Simulation summary

Within PBEsol, Li2Se (Pn-3m) is found to have a density of 1.879 g cm⁻³. Experimentally, Li2Se (Fm-3m) has a density of 2.91 g/cm³.
Pt5Ti2Al7 (Cmmm) was studied in r²SCAN, where its density equals 10.15 g cm⁻³, its average nearest-neighbor distance equals 2.700 Å, its lattice constant a equals 3.981 Å, its unit-cell parameter b equals 28.09 Å, its length of lattice vector c equals 3.686 Å and its mean distance between the titanium site and the 12 closest atoms equals 2.758 Å.
Within r²SCAN, Mn6FeInO2 (Fm-3m) ((001) biaxial strain, ε = -2.4%) is found to have a density of 6.602 g cm⁻³, an average nearest-neighbor distance of 2.184 Å, a minimum first-shell coordination distance d_min of In of 2.829 Å, a largest In–ligand distance in the first coordination shell of 2.894 Å and a lattice strain perpendicular to the (001) planes of 2.022 %.
Mg6S2SeTe3 (P3m1) was studied in r²SCAN, where its density equals 3.269 g cm⁻³, its average nearest-neighbor distance equals 2.582 Å, its lattice constant a equals 4.306 Å, its length of lattice vector c equals 21.25 Å and its mean distance between the magnesium site and the 4 closest atoms equals 2.649 Å.
Within r²SCAN, Ir4CuPt3 (Fmm2) is found to have a density of 20.37 g cm⁻³, an average nearest-neighbor distance of 2.709 Å, a lattice constant a of 5.459 Å, a unit-cell parameter b of 8.907 Å, a length of lattice vector c of 9.505 Å and a mean distance between the platinum site and the 12 closest atoms of 2.737 Å.
MgHfZnCd (Cm) was studied in r²SCAN, where its density equals 8.306 g cm⁻³, its average nearest-neighbor distance equals 2.854 Å, its lattice constant a equals 13.07 Å, its unit-cell parameter b equals 7.100 Å, its length of lattice vector c equals 9.182 Å and its cell angle beta (conventional cell) equals 134.4 degrees.
Within PBEsol, MnCo7 (I4/mmm) is found to have a density of 9.016 g cm⁻³, an average nearest-neighbor distance of 2.398 Å, a lattice constant a of 3.939 Å, a length of lattice vector c of 11.10 Å and a mean distance between the cobalt site and the 8 closest atoms of 2.409 Å.
Within r²SCAN, ScCu2Zn (P4/mmm) is found to have a density of 6.719 g cm⁻³, an average nearest-neighbor distance of 2.621 Å, a lattice constant a of 3.097 Å, a length of lattice vector c of 6.119 Å and a mean distance between the scandium site and the 12 closest atoms of 2.884 Å.